Task: estimate the DFT (LDA) result for molybdenum (Mo).
Answer: a-axis length 3.115 angstrom, D_calc 10.54 g/cm^3, mean nearest-neighbor separation 2.698 angstrom and smallest interatomic separation 2.698 angstrom
Experiment gives it a = 3.147 Å (bcc, high-purity compact metal) and a density of 10.2 g/cm³ (bcc, 298 K).

Task: estimate the DFT-r2SCAN result for Hf substituting for V in VTaNbC3 [P3m1] (1 in 4).
Answer: a-axis length 3.133 angstrom, cell parameter along the c axis 7.620 angstrom, mean dopant-site bond length (CN = 6) 2.226 angstrom and relative change in volume per atom 2.940 %